Computed values

Formula  Symmetry  Case  Functional  Remark  Result  measured
Ge3Se2Te  P3m1  -  rev-vdW-DF2  doubtful  mh* (harmonic average over directions) 0.236 m_e  -
LiLaS2  R-3m  -  WC  -  mh* (harmonic average over directions) 1.061 m_e  -
Mg2SO4  P2/c  -  rev-vdW-DF2  -  mh* (harmonic average over directions) 0.534 m_e  -
In4AlP4Sb  Imm2  pressure: 1 GPa  DFT (LDA)  doubtful: the gap is so narrow that the bands may be inverted  mh* (harmonic average over directions) 0.104 m_e  -
Li2AgF3  P-3m1  -  EV93  doubtful  mh* (harmonic average over directions) 3.257 m_e  -
Li5PSe  P4/mmm  using the Li5PS cell parameters  DFT-PBEsol  -  mh* (harmonic average over directions) 0.441 m_e  -
ZnMg4SeTe4  Imm2  -  DFT-r2SCAN  -  mh* (harmonic average over directions) 0.491 m_e  -
carbon dioxide (CO2)  Pbcn  pressure: 1 GPa  HSE06+D3  doubtful  mh* (harmonic average over directions) 2.856 m_e  -
BaFeSO6  P312  -  DFT-r2SCAN  doubtful  mh* (harmonic average over directions) 2.958 m_e  -
molybdenum diselenide (MoSe2)  P-6m2  pressure: 1 GPa  GFN1-xTB (tight binding)  doubtful: it relaxed to a cell whose proportions differ from the given one's by over 8%  mh* (harmonic average over directions) 1.901 m_e  MoSe2 (phase not stated): hole mass 0.75 m_e (monolayer, spin-resolved, heavier of two spin-split valence bands)
RbKCdTe  F-43m  -  DFT-r2SCAN  -  mh* (harmonic average over directions) 0.469 m_e; G_Hill 8.68 GPa; VRH-averaged elastic modulus E 21.85 GPa; C11 23.12 GPa; C12 10.98 GPa  -
silver tetrathiophosphate (Ag3PS4)  Pmn2_1  strained +6.75% in shear between [001] and [010]  DFT-r2SCAN  -  mh* (harmonic average over directions) 0.965 m_e; E_strained − E_unstrained 3.584 meV/atom; shear stress σs 0.784 GPa  -